First-principles data

Q: What does r²SCAN+rVV10 give for Sn3SeS3 in P2_1/m?
A: The shear modulus is 15.6 GPa, the Young's modulus is 38.9 GPa, the Poisson ratio is 0.24, the density is 4.83 g/cm³, the hydrostatic bulk modulus is 22.0 GPa and the universal anisotropy index is 1.5.

Q: What does r²SCAN give for KBaB5O9 in P21/c?
A: The shear modulus is 22.5 GPa, the Young's modulus is 55.8 GPa, the Poisson ratio is 0.24, the density is 3.09 g/cm³, the hydrostatic bulk modulus is 29.5 GPa and the universal anisotropy index is 2.3.